Y₅ZrN₄F₄ [R3̄m, no. 166] by r²SCAN+D4 → modulus of rigidity (G) 79 GPa, E 194 GPa
HfPd₂Ag₃ [P4/mmm, no. 123] by DFT-r2SCAN → modulus of rigidity (G) 44.1 GPa, E 120 GPa
SiP [P-3m1] by r²SCAN+rVV10 → modulus of rigidity (G) 27 GPa, E 66 GPa
Cs2SiTe3 [C2/m] by r²SCAN+rVV10 → modulus of rigidity (G) 5 GPa, E 13 GPa